We ran ωB97X-D3(BJ) on gaseous SiH(OMe)⁺ (doublet, cation of: hydrido(methoxo)silicon) and found that its distance from central Si to ligand H is 1.504 angstrom, its Si–O separation is 1.552 angstrom and its θ_H-Si-O is 112 deg.

When the gas-phase dissociative electron attachment e⁻ + BBr3(CO) → BBr2(CO) + Br⁻ is calculated with B2GP-PLYP-D3(BJ)//ωB97X-D3(BJ) (remark: not checked against measurements), the thermodynamic energy threshold E_thr at 0 K is -0.53 eV.

We ran r²SCAN with semicore states on an O atom (bonded to 3 In and 1 Zn at 1.94 to 2.33 Å) in amorphous InGaZnO4 cooled from the melt at 270 K/ps (defect-free quenched configuration #5) (remark: such values missed their lab check; a learned potential made the glass) and found that its NQCC C_Q for ¹⁷O is 1.97 MHz.

We ran r²SCAN+rVV10 on Si_N in free-standing monolayer h-BN (remark: depends on the cell's size; not checked against measurements) and found that its formation energy when neutral (from diamond-structure Si and N2 gas) is 7.80 eV.